With N12, we obtain for BaCaO2 (P63/mmc) a K$_0$ of 90 GPa.

With r²SCAN+rVV10, we obtain for Ba$_2$O$_6$PbZr (I4/m) (remark: doubtful: the cell is unstable against strain in DFT) a K$_0$ of 147 GPa.

With PET-OMAD-S (machine-learned potential), we obtain for MgCdZnSe2S (C2) a K$_0$ of 55 GPa.

With PET-MAD-S 1.6 (machine-learned potential), we obtain for Bi$_3$Ga$_2$In$_3$P$_2$ (C2) a K$_0$ of 45 GPa.